Simulation summary

Task: estimate the r2SCAN + Kubo-Greenwood on PBEsol geometries result for Ni randomly substituted for Al in orthorhombic Ni5Al3 in Cmmm (6.2 per 100 lattice sites, i.e. 17% of the Al sublattice, ferromagnetic initialization, static lattice, directionally averaged) (remark: the extrapolation to zero broadening is over 20% unsure; this functional tends to overestimate metals' moments).
Answer: spin-resolved residual resistivity for spin aligned with the starting magnetization 90 μΩ-cm and residual resistivity ρ_↓ of the spin channel antiparallel to the initial magnetic moments 210 μΩ-cm

Q: What does LDA + Kubo-Greenwood on PBEsol geometries give for randomly placed interstitial O atoms in CoSi in P213 (6.2 per 100 lattice sites, begun with parallel moments, atoms at rest, averaged over directions) (remark: not checked against measurements; unreliable and perhaps mostly an artifact, as the method gives even the perfect crystal a sizable resistivity; the host has few or slow carriers, so it may be off severalfold)?
A: The spin-resolved residual resistivity for spin aligned with the starting magnetization is 840 μΩ-cm and the residual resistivity ρ_↓ of the spin channel antiparallel to the initial magnetic moments is 840 μΩ-cm.